First-principles data

Q: What does r2SCAN+rVV10 give for Sr (space group Im$\bar{3}$m, cubic)?
A: The average DOS within approximately ±0.2 eV of the Fermi level is 1.566 states/eV per atom and the mean carrier speed at the Fermi energy is 2.869 10⁵ m/s.

Task: estimate the r²SCAN result for the ordered ZrSb$_{0.5}$As$_{0.25}$P$_{0.25}$ (11$\bar{2}$0) surface (space group P$\bar{3}$m1, trigonal) (5.7 Å film).
Answer: average DOS within approximately ±0.2 eV of the Fermi level 0.334 states/eV per atom

Task: estimate the HSE06 result for a (010) film of InSn5 (about 14 Å thick ({110} on the underlying tetragonal axes)).
Answer: average DOS within approximately ±0.2 eV of the Fermi level 0.366 states/eV per atom

Q: What does r2SCAN+SOC give for the MoPt2-type WPt$_{2}$ (0 1 0) surface (7.9 Å film)?
A: The average DOS within approximately ±0.2 eV of the Fermi level is 0.839 states/eV per atom.

Task: estimate the HSE06 result for a (10$\bar{1}$0) surface slab of MgRh$_{2}$ (about 13 Å thick, with In for the outermost Mg).
Answer: average DOS within approximately ±0.2 eV of the Fermi level 0.428 states/eV per atom

Task: estimate the HSE06 result for the Mg$_{2}$Ga$_{2}$Al$_{3}$ (1 1 0) surface (space group C2/m, monoclinic) (11.2 Å film) (remark: doubtful).
Answer: average DOS within approximately ±0.2 eV of the Fermi level 0.263 states/eV per atom

Task: estimate the r²SCAN result for the Au$_{3}$In$_{4}$Bi$_{3}$ (11$\bar{2}$0) surface (space group P3m1, trigonal) (4.4 Å film).
Answer: average DOS within approximately ±0.2 eV of the Fermi level 0.119 states/eV per atom

Q: What does PBEsol give for SrPdZnGe$_{2}$ (space group I$\bar{4}$m2, tetragonal)?
A: The average DOS within approximately ±0.2 eV of the Fermi level is 0.335 states/eV per atom, the Hill shear modulus is 36.37 GPa, the E$_{Hill}$ is 94.66 GPa, the second-order elastic constant C$_{11}$ is 136.5 GPa, the second-order elastic constant C$_{12}$ is 31.36 GPa and the second-order elastic constant C$_{13}$ is 62.19 GPa.

Q: What does PBEsol give for the Sc$_{2}$PdAg (1 1 0) surface (space group Fm$\bar{3}$m, cubic) (9.4 Å film)?
A: The average DOS within approximately ±0.2 eV of the Fermi level is 0.912 states/eV per atom.

Task: estimate the r²SCAN result for the YNi$_{4}$GaAl$_{2}$ (10$\bar{1}$0) surface (space group R$\bar{3}$m, rhombohedral) (5.8 Å film).
Answer: average DOS within approximately ±0.2 eV of the Fermi level 0.585 states/eV per atom

Q: What does r²SCAN give for the Sc$_{5}$HfZn$_{6}$ (0 1 0) surface (space group Cmmm, orthorhombic) (7.0 Å film)?
A: The average DOS within approximately ±0.2 eV of the Fermi level is 0.911 states/eV per atom.

Q: What does HSE06 give for the TiCo$_{2}$Al$_{2}$ (1 0 0) surface (space group I4mm, tetragonal) (11.2 Å film)?
A: The average DOS within approximately ±0.2 eV of the Fermi level is 0.262 states/eV per atom, the DOS spin polarization near E$_{F}$ is 35.69 % and the largest atomic spin magnetic moment is 1.854 μB.

Task: estimate the SG4 result for Sc$_{4}$Rh$_{2}$CuZn (space group R$\bar{3}$m, rhombohedral).
Answer: average DOS within approximately ±0.2 eV of the Fermi level 0.651 states/eV per atom

Task: estimate the TM result for the (100) surface of ZrAg2 (space group I4/mmm) (3.5 Å film).
Answer: average DOS within approximately ±0.2 eV of the Fermi level 0.717 states/eV per atom

Q: What does rMS-RPBEl give for the Ti$_{6}$C$_{2}$O (0 0 1) surface (space group P4$_{2}$/mnm, tetragonal) (13.7 Å film)?
A: The average DOS within approximately ±0.2 eV of the Fermi level is 0.708 states/eV per atom.

Q: What does r²SCAN give for the Pd$_{3}$AgTe (0 1 0) surface (space group P2$_{1}$/m, monoclinic) (4.7 Å film)?
A: The average DOS within approximately ±0.2 eV of the Fermi level is 0.573 states/eV per atom.